Simulation summary

Crystal & Space group & Theory & Largest atomic moment [μB] & Magnetisation [T] & Size of the spin polarisation at Fermi level [%] \\
\hline
Ti33Ge2Si13 & F222 & r²SCAN & 0.35 & 0.00 & 1 \\